Simulation summary

With DFT-r2SCAN, we obtain for tetragonal Ag₂Sn (I4/mmm, no. 139) an ωp of 7.57 eV, an RMS Fermi velocity of 11.9 ×10⁵ m/s, a product of electrical resistivity ρ and carrier mean free path λ of 10.7 ×10⁻¹⁶ Ω m², a lowest free-carrier plasma energy of 6.29 eV, a maximum plasma energy ħω_p of 8.13 eV and a figure of merit ρλ along the optimal transport axis of 9.41 ×10⁻¹⁶ Ω m². With DFT-r2SCAN, we obtain for orthorhombic YCo₂RhSi₂ (Imma, no. 74) an ωp of 2.73 eV, an RMS Fermi velocity of 4.58 ×10⁵ m/s, a product of electrical resistivity ρ and carrier mean free path λ of 32.5 ×10⁻¹⁶ Ω m², a lowest free-carrier plasma energy of 1.87 eV, a maximum plasma energy ħω_p of 3.75 eV and a figure of merit ρλ along the optimal transport axis of 19.8 ×10⁻¹⁶ Ω m². Calculations on tetragonal TaMnRu₂ (P4/mmm, no. 123) with DFT-r2SCAN yield an ωp of 3.19 eV, an RMS Fermi velocity of 3.65 ×10⁵ m/s, a product of electrical resistivity ρ and carrier mean free path λ of 20.1 ×10⁻¹⁶ Ω m², a lowest free-carrier plasma energy of 3.13 eV, a maximum plasma energy ħω_p of 3.30 eV and a figure of merit ρλ along the optimal transport axis of 19.6 ×10⁻¹⁶ Ω m². Calculations on Ag7Zn2InSb2 (Cmmm) with DFT-r2SCAN yield an ωp of 5.08 eV, an RMS Fermi velocity of 8.34 ×10⁵ m/s, a product of electrical resistivity ρ and carrier mean free path λ of 16.8 ×10⁻¹⁶ Ω m², a lowest free-carrier plasma energy of 4.40 eV, a maximum plasma energy ħω_p of 5.80 eV and a figure of merit ρλ along the optimal transport axis of 13.4 ×10⁻¹⁶ Ω m². With DFT-r2SCAN, we obtain for rhombohedral AgGa₂Al (R3m, no. 160) an ωp of 8.76 eV, an RMS Fermi velocity of 12.0 ×10⁵ m/s, a product of electrical resistivity ρ and carrier mean free path λ of 8.22 ×10⁻¹⁶ Ω m², a lowest free-carrier plasma energy of 7.98 eV, a maximum plasma energy ħω_p of 9.12 eV and a figure of merit ρλ along the optimal transport axis of 7.91 ×10⁻¹⁶ Ω m². With DFT-r2SCAN, we obtain for Zr2VRh (P4/mmm) an ωp of 3.17 eV, an RMS Fermi velocity of 2.77 ×10⁵ m/s, a product of electrical resistivity ρ and carrier mean free path λ of 15.9 ×10⁻¹⁶ Ω m², a lowest free-carrier plasma energy of 2.83 eV, a maximum plasma energy ħω_p of 3.33 eV and a figure of merit ρλ along the optimal transport axis of 14.0 ×10⁻¹⁶ Ω m². Calculations on hexagonal Ti₂PdN (P6₃/mmc, no. 194) with DFT-r2SCAN yield an ωp of 3.98 eV, an RMS Fermi velocity of 3.08 ×10⁵ m/s, a product of electrical resistivity ρ and carrier mean free path λ of 10.7 ×10⁻¹⁶ Ω m², a lowest free-carrier plasma energy of 3.63 eV, a maximum plasma energy ħω_p of 4.15 eV and a figure of merit ρλ along the optimal transport axis of 9.71 ×10⁻¹⁶ Ω m². Calculations on Sc4Te3Se (Cmmm) with DFT-r2SCAN yield an ωp of 2.85 eV, an RMS Fermi velocity of 3.49 ×10⁵ m/s, a product of electrical resistivity ρ and carrier mean free path λ of 22.7 ×10⁻¹⁶ Ω m², a lowest free-carrier plasma energy of 2.25 eV, a maximum plasma energy ħω_p of 3.56 eV and a figure of merit ρλ along the optimal transport axis of 15.8 ×10⁻¹⁶ Ω m².